Simulation summary

PBEsol run on villiaumite (NaF), neutral fluorine interstitial, periodic cell with 32 atoms finished: calculated widest gap near the Fermi level = 4.637 eV, calculated gap between filled and empty levels = 1.379 eV; vs experiment: undoped NaF (NaCl structure, Fm-3m): band gap = 11.6 eV